Computed values

1. thermal ALD of Rh on Rh(111) from [RhCl(CO)2]2, then CH3CH2I, then H2, doses: 10 Pa for 2 s then 100 Pa for 10 s then 100 Pa for 10 s, with 5 s purges: a mean-field microkinetic model on rev-vdW-DF2 (worse than guessing on published processes) (remark: this model missed its lab check; the model has no sink for the precursor's carbon, so any that stays limits growth; unlimited, CVD-like growth from an endless supply of gas) net growth per cycle (GPC) of Rh at 300 °C 11 atoms/nm², net growth per cycle (GPC) of Rh at 400 °C 280 atoms/nm²